isolated neutral F–S diatomic system, spin-polarized (unrestricted), lowest state found / scalar-relativistic r²SCAN / total spin squared ⟨S²⟩ at an interatomic distance of 0.1 Å 0.75 / total spin squared ⟨S²⟩ at an interatomic distance of 0.125 Å 0.75 / total spin squared ⟨S²⟩ at an interatomic distance of 0.15 Å 0.75 / total spin squared ⟨S²⟩ at an interatomic distance of 0.2 Å 0.75 / total spin squared ⟨S²⟩ at an interatomic distance of 0.25 Å 0.75 / total spin squared ⟨S²⟩ at an interatomic distance of 0.3 Å 0.75
isolated neutral Tc–Hg diatomic system, spin-polarized (unrestricted), lowest state found / scalar-relativistic r²SCAN / total spin squared ⟨S²⟩ at an interatomic distance of 2.6 Å 8.80
an isolated pair of neutral Li and O atoms, lowest electronic state found, spin-unrestricted / scalar-relativistic r²SCAN / total spin squared ⟨S²⟩ at an interatomic distance of 0.6 Å 0.75 / total spin squared ⟨S²⟩ at an interatomic distance of 0.7 Å 0.75 / total spin squared ⟨S²⟩ at an interatomic distance of 0.8 Å 0.75 / total spin squared ⟨S²⟩ at an interatomic distance of 0.9 Å 0.75 / total spin squared ⟨S²⟩ at an interatomic distance of 1 Å 0.75 / total spin squared ⟨S²⟩ at an interatomic distance of 1.1 Å 0.76
isolated neutral Ga–Ag diatomic system, spin-polarized (unrestricted), lowest state found / scalar-relativistic r²SCAN / total spin squared ⟨S²⟩ at an interatomic distance of 0.7 Å 2.01 / total spin squared ⟨S²⟩ at an interatomic distance of 0.8 Å 2.01 / total spin squared ⟨S²⟩ at an interatomic distance of 0.9 Å 2.02 / total spin squared ⟨S²⟩ at an interatomic distance of 1 Å 2.05 / total spin squared ⟨S²⟩ at an interatomic distance of 1.1 Å 2.01 / total spin squared ⟨S²⟩ at an interatomic distance of 1.2 Å 2.01